Crystal	System	Functional	Remark	Result
amorphous Al2O3	reaction Al-O + H2S → Al-SH + H-O of one molecule with one Al-O bond, at one 1.77 Å bond picked for a low transition state, with the attacked Al bonded to 4 O, and the leaving O to 3 Al at angles of 91° and 138° to the bond, at the transition state	r²SCAN+rVV10	a learned potential made the glass; other bonds change too; the attacked bond doesn't fully break	imag. freq. (rest of host fixed) 801 cm-1; leaving-group distance d(Al–O_lg) at the attacked Al 1.86 Å; distance of the molecule's sulfur atom from the attacked aluminum atom 2.58 Å; interatomic distance between the reacting molecule's S and the migrating H 1.60 Å; d(O_leaving–H_transferred) 1.27 Å
amorphous Al3O3N network	reaction Al-N + H2O → Al-OH + H-N of one molecule with one Al-N bond, at one 1.87 Å bond picked for a low transition state, with the attacked Al bonded to 2 O and 2 N, and the leaving N to 4 Al at angles of 82°, 110° and 156° to the bond, at the transition state	r²SCAN+rVV10	a learned potential made the glass	imag. freq. (rest of host fixed) 780 cm-1; leaving-group distance d(Al–N_lg) at the attacked Al 2.13 Å; distance of the molecule's oxygen atom from the attacked aluminum atom 1.93 Å; interatomic distance between the reacting molecule's O and the migrating H 1.17 Å; d(N_leaving–H_transferred) 1.35 Å
amorphous carbon-doped silicon oxide (SiCOH) with a methyl/Si molar ratio of two thirds (represented by Si27C18O45H54)	reaction Si-CH3 + CH3OH → Si-OCH3 + CH4 of one molecule with one Si-CH3 bond, TS at a single typical site (before reaction: bond length 1.83 Å, Si under attack with 3 O and 1 C neighbors, departing C with 3 H and 1 Si at 109°, 111° and 112° to the bond)	r²SCAN+rVV10	the glass is a bond-switching model	imag. freq. (rest of host fixed) 1143 cm-1; leaving-group distance d(Si–C_lg) at the attacked Si 2.18 Å; distance of the molecule's oxygen atom from the attacked silicon atom 1.79 Å; interatomic distance between the reacting molecule's O and the migrating H 1.15 Å; d(C_leaving–H_transferred) 1.44 Å
a-Si:H (10% H, H12Si108 cell)	reaction Si-H + H2O → Si-OH + H2 of one molecule with one Si-H bond, at one 1.5 Å bond picked for a low product, with the attacked Si bonded to 1 H and 3 Si, and the leaving H to 1 Si, at the transition state	r²SCAN+rVV10	a learned potential made the glass	imag. freq. (rest of host fixed) 1289 cm-1; leaving-group distance d(Si–H_lg) at the attacked Si 1.75 Å; distance of the molecule's oxygen atom from the attacked silicon atom 1.85 Å; interatomic distance between the reacting molecule's O and the migrating H 1.15 Å; distance d between the departing hydrogen and the hydrogen being transferred 1.13 Å
FSG (SiOF) with 7 at.% F (modeled as Si36F8O68)	reaction Si-F + HCl → Si-Cl + HF of one molecule with one Si-F bond, at one 1.58 Å bond picked as typical, with the attacked Si bonded to F at 1.58, O at 1.60, O at 1.60 and O at 1.63 Å, and the leaving F to 1 Si, at the transition state	r²SCAN+rVV10	the glass is a bond-switching model	imag. freq. (rest of host fixed) 443 cm-1; leaving-group distance d(Si–F_lg) at the attacked Si 1.82 Å; distance of the molecule's chlorine atom from the attacked silicon atom 2.40 Å; interatomic distance between the reacting molecule's Cl and the migrating H 1.50 Å; d(F_leaving–H_transferred) 1.21 Å
hydrogenated amorphous silicon carbonitride (a-SiCN:H, 39 at.% H, Si36N22C28H54 cell)	reaction Si-CH3 + HCl → Si-Cl + CH4 of one molecule with one Si-CH3 bond, TS at a single typical site (before reaction: bond length 1.86 Å, Si under attack with 2 N and 2 C neighbors, departing C with 3 H and 1 Si at 110°, 110° and 113° to the bond)	r²SCAN+rVV10	the glass is a bond-switching model; the highest of 2 saddles; a higher saddle may lie on the way	imag. freq. (rest of host fixed) 183 cm-1; leaving-group distance d(Si–C_lg) at the attacked Si 2.20 Å; distance of the molecule's chlorine atom from the attacked silicon atom 3.86 Å; interatomic distance between the reacting molecule's Cl and the migrating H 1.97 Å; d(C_leaving–H_transferred) 1.19 Å
amorphous Si4O5N2 network	reaction Si-O + H2O → Si-OH + H-O of one molecule with one Si-O bond, representative site, bond length 1.61 Å, first shell of attacked Si: 3 O + 1 N, first shell of leaving O: 2 Si at 149° to the bond, transition-state value	r²SCAN+rVV10	a learned potential made the glass	imag. freq. (rest of host fixed) 131 cm-1; leaving-group distance d(Si–O_lg) at the attacked Si 1.91 Å; distance of the molecule's oxygen atom from the attacked silicon atom 1.81 Å; interatomic distance between the reacting molecule's O and the migrating H 1.63 Å; d(O_leaving–H_transferred) 1.01 Å
borophosphosilicate glass (BPSG) with 3 B and 2 P atoms per 14 Si atoms (Si28B6P4O75 cell)	reaction Si-O + H2O → Si-OH + H-O of one molecule with one Si-O bond, transition state of the reaction at one 1.62 Å bond chosen for a low-energy saddle point, where the Si under attack has 4 O neighbours and the leaving O has 2 Si, its other bond lying at 133° to this one	r²SCAN+rVV10	the glass is a bond-switching model	imag. freq. (rest of host fixed) 894 cm-1; leaving-group distance d(Si–O_lg) at the attacked Si 1.95 Å; distance of the molecule's oxygen atom from the attacked silicon atom 1.72 Å; interatomic distance between the reacting molecule's O and the migrating H 1.28 Å; d(O_leaving–H_transferred) 1.15 Å
non-crystalline silicon oxycarbide containing 9 atom % C but no H (simulation cell Si42C10O64)	reaction Si-O + NH3 → Si-NH2 + H-O of one molecule with one Si-O bond, at the saddle point for breaking a typical 1.61 Å bond between the Si under attack (4 O neighbors) and the leaving O (2 Si neighbors, bond angle 122°)	r²SCAN+rVV10	the glass is a bond-switching model	imag. freq. (rest of host fixed) 314 cm-1; leaving-group distance d(Si–O_lg) at the attacked Si 1.84 Å; distance of the molecule's nitrogen atom from the attacked silicon atom 1.76 Å; interatomic distance between the reacting molecule's N and the migrating H 1.62 Å; d(O_leaving–H_transferred) 1.04 Å
carbon-doped oxide (SiCOH) with one CH3 for every three Si (amorphous Si30C10O55H30 model)	reaction Si-CH3 + H2 → Si-H + CH4 of one molecule with one Si-CH3 bond, TS at a single typical site (before reaction: bond length 1.84 Å, Si under attack with 3 O and 1 C neighbors, departing C with 3 H and 1 Si at 111°, 111° and 111° to the bond)	r²SCAN+rVV10	the glass is a bond-switching model; other bonds change too	imag. freq. (rest of host fixed) 1269 cm-1; leaving-group distance d(Si–C_lg) at the attacked Si 2.17 Å; distance between the attacked Si and the attacking H of the molecule 1.67 Å; distance between the attacking H of the molecule and the transferred H 1.13 Å; d(C_leaving–H_transferred) 1.35 Å
amorphous hydrogenated silicon carbide (a-SiC:H) containing 42 at.% hydrogen (Si40C44H60 model)	reaction Si-CH3 + HF → Si-F + CH4 of one molecule with one Si-CH3 bond, at one 1.88 Å bond picked as typical, with the attacked Si bonded to 4 C, and the leaving C to 3 H and 1 Si at angles of 106°, 108° and 120° to the bond, at the transition state	r²SCAN+rVV10	the glass is a bond-switching model	imag. freq. (rest of host fixed) 589 cm-1; leaving-group distance d(Si–C_lg) at the attacked Si 2.38 Å; distance of the molecule's fluorine atom from the attacked silicon atom 2.38 Å; interatomic distance between the reacting molecule's F and the migrating H 1.30 Å; d(C_leaving–H_transferred) 1.24 Å
SiO2 (amorphous, Si:OH = 6:1, model formula Si36O75H6)	reaction Si-O + H2O → Si-OH + H-O of one molecule with one Si-O bond, at the saddle point for breaking a typical 1.62 Å bond between the Si under attack (4 O neighbors) and the leaving O (2 Si neighbors, bond angle 131°)	r²SCAN+rVV10	the glass is a bond-switching model	imag. freq. (rest of host fixed) 507 cm-1; leaving-group distance d(Si–O_lg) at the attacked Si 1.87 Å; distance of the molecule's oxygen atom from the attacked silicon atom 1.74 Å; interatomic distance between the reacting molecule's O and the migrating H 1.37 Å; d(O_leaving–H_transferred) 1.09 Å
amorphous Si2N2O network	reaction Si-O + H2O → Si-OH + H-O of one molecule with one Si-O bond, representative site, bond length 1.64 Å, first shell of attacked Si: 1 O + 3 N, first shell of leaving O: 2 Si at 114° to the bond, transition-state value	r²SCAN+rVV10	a learned potential made the glass; the attacked bond doesn't fully break	imag. freq. (rest of host fixed) 489 cm-1; leaving-group distance d(Si–O_lg) at the attacked Si 1.90 Å; distance of the molecule's oxygen atom from the attacked silicon atom 1.78 Å; interatomic distance between the reacting molecule's O and the migrating H 1.41 Å; d(O_leaving–H_transferred) 1.06 Å
amorphous Zr2Al2O7	reaction Al-O + H2O → Al-OH + H-O of one molecule with one Al-O bond, at one 1.81 Å bond picked for a low transition state, with the attacked Al bonded to 5 O, and the leaving O to 1 Al and 2 Zr at angles of 101° and 125° to the bond, at the transition state	r²SCAN+rVV10	a learned potential made the glass; other bonds change too; the attacked bond doesn't fully break	imag. freq. (rest of host fixed) 529 cm-1; leaving-group distance d(Al–O_lg) at the attacked Al 1.92 Å; distance of the molecule's oxygen atom from the attacked aluminum atom 2.07 Å; interatomic distance between the reacting molecule's O and the migrating H 1.14 Å; d(O_leaving–H_transferred) 1.30 Å
ordinary-density a-SiO2 constructed with a bond-switching algorithm	reaction Si-O + H2O → Si-OH + H-O of one molecule with one Si-O bond, at the saddle point for breaking a typical 1.6 Å bond between the Si under attack (4 O neighbors) and the leaving O (2 Si neighbors, bond angle 156°)	r²SCAN+rVV10	the glass is a bond-switching model	imag. freq. (rest of host fixed) 468 cm-1; leaving-group distance d(Si–O_lg) at the attacked Si 1.90 Å; distance of the molecule's oxygen atom from the attacked silicon atom 1.81 Å; interatomic distance between the reacting molecule's O and the migrating H 1.43 Å; d(O_leaving–H_transferred) 1.07 Å
amorphous SiBCN containing 8 atomic percent hydrogen (modeled as Si28B24N54C8H10)	reaction Si-N + H2 → Si-H + H-N of one molecule with one Si-N bond, at one 1.75 Å bond picked as typical, with the attacked Si bonded to 4 N, and the leaving N to 1 B and 2 Si at angles of 109° and 129° to the bond, at the transition state	r²SCAN+rVV10	the glass is a bond-switching model; the attacked bond doesn't fully break	imag. freq. (rest of host fixed) 959 cm-1; leaving-group distance d(Si–N_lg) at the attacked Si 1.86 Å; distance between the attacked Si and the attacking H of the molecule 2.12 Å; distance between the attacking H of the molecule and the transferred H 1.02 Å; d(N_leaving–H_transferred) 1.24 Å